r2SCAN predicts that Ti4MnGa3 (Pmm2, orthorhombic) has a Vzz at the Mn nucleus of 1.72 ×10²¹ V/m², an electric field gradient asymmetry η at the manganese nucleus of 0.19, a Mn quadrupolar coupling constant CQ (absolute value) of 13.7 MHz and a highest nuclear quadrupole resonance frequency of manganese of 4.08 MHz.